First-principles data

Within WC, substitutional Ge on the Al site (next to 6 Al and 6 Ti) in Ti<sub>2</sub>RuAl<sub>3</sub> (space group I-4m2, no. 119) (16.7% Ge substitution) is found to have a density of states within about 0.4 eV of the Fermi energy of 0.560 states/eV per atom. Ta<sub>2</sub>Si (space group I4/mcm, no. 140) was studied in RPBE, where its density of states within about 0.2 eV of the Fermi energy equals 0.558 states/eV per atom. Within PBEsol, Mg<sub>5</sub>ZnO<sub>6</sub> (space group Cmmm, no. 65) is found to have a ΔH<sub>f</sub> of -2.59 eV per atom. Within rev-vdW-DF2, the (001) surface of SiGe (space group Pnma) (3.4 Å film, hydrogen-capped) is found to have a calculated band gap of 1.45 eV. Measurements on Si0.5Ge0.5 (alloy, amorphous) find an optical gap of 1.43 eV (film, hydrogenated a-Si,Ge:H, about 50 at.% Ge, magnetron sputtered, Tauc plot). Within PBEsol, Mg<sub>3</sub>CdH<sub>6</sub>F<sub>2</sub> (space group Amm2, no. 38) is found to have a calculated density of 2.925 g cm⁻³, an average nearest-neighbor distance of 1.938 angstrom, a lattice constant a of 6.031 angstrom, a b-axis lattice constant of 6.466 angstrom, a c lattice constant of 6.678 angstrom and an average bond length from F to its 3 closest atoms of 2.056 angstrom. Within r2SCAN, ScTi<sub>3</sub>N<sub>4</sub> (space group Cmmm, no. 65) is found to have a density of states within about 0.4 eV of the Fermi energy of 0.355 states/eV per atom. Within PBEsol, the (10-10) Sc<sub>2</sub>InN<sub>3</sub> surface (space group P-3m1, no. 164) (8.5 Å thin film) is found to have a calculated lowest direct bandgap of 0.353 eV. Within PBE+D3(BJ), a sheet of CuSe (space group P4/nmm, no. 129) (3-layer stack) is found to have a work function of 5.46 eV. the (010) CdHgZnTe<sub>3</sub> surface (space group Imm2, no. 44) (4.5 Å thin film) was studied in PBE (remark: doubtful: it includes the strain energy of another functional's geometry), where its E<sub>surf</sub> equals 0.12 J/m². Within PBEsol, substitutional N on the O site (next to 1 Mg and 3 Zn) in ordered Mg<sub>0.5</sub>Zn<sub>0.5</sub>O (space group Pmn2<sub>1</sub>, no. 31) (+1% equibiaxial strain parallel to (001), a {100} plane of the underlying tetragonal lattice, N doping level 6.25%) is found to have a total spin magnetic moment of the cell of 0.999 Bohr magnetons and a maximum atom-resolved spin moment of 0.412 Bohr magnetons. Within PBE, the (100) ZrTiGe<sub>2</sub>Si<sub>2</sub> surface (space group C2, no. 5) (8.7 Å thin film) is found to have a density of states within about 0.2 eV of the Fermi energy of 0.460 states/eV per atom. MgMn<sub>6</sub>Ga<sub>3</sub>As<sub>3</sub> (space group P-6m2, no. 187) was studied in PET-OMat-S (machine-learned potential), where its ΔH<sub>f</sub> equals -0.19 eV per atom. Ag<sub>2</sub>InGaTe<sub>4</sub> (space group I-4, no. 82) was studied in r2SCAN, where its arithmetic mean of the Voigt and Reuss shear moduli equals 16.23 GPa, its VRH Young's modulus equals 43.35 GPa, its AgInTe<sub>2</sub>–AgGaTe<sub>2</sub> mixing energy (I-42d endmembers as reference) equals 1.654 meV/atom, its Poisson's ratio (Voigt–Reuss–Hill average) equals 0.336, its longitudinal sound velocity v<sub>l</sub> (polycrystalline) equals 3.352 km s⁻¹ and its transverse elastic wave velocity in the polycrystal equals 1.666 km s⁻¹. Within LDA, the (10-10) surface of Sc2GaN3 (space group P-3m1) (8.2 Å film) (remark: doubtful: it includes the strain energy of another functional's geometry) is found to have an E<sub>surf</sub> of 2.93 J/m². Within PBEsol, Cd<sub>4</sub>ZnHgTe<sub>6</sub> (space group Pm, no. 6) is found to have a ΔH<sub>f</sub> of -0.32 eV per atom. Within PET-OMAD-S (machine-learned potential), rock-salt PbTe (space group Fm-3m) is found to have a longitudinal sound velocity v<sub>l</sub> (polycrystalline) of 2.816 km s⁻¹, a transverse elastic wave velocity in the polycrystal of 1.543 km s⁻¹ and a Θ<sub>D</sub> (elastic) of 159.0 K. Measurements on it find a longitudinal speed of sound of 2910 m/s (rock-salt, ultrasonic), a transverse speed of sound of 1.6 km/s (NaCl type) and a Debye temperature of 136 K (from elastic constants, ultrasonic wave velocity).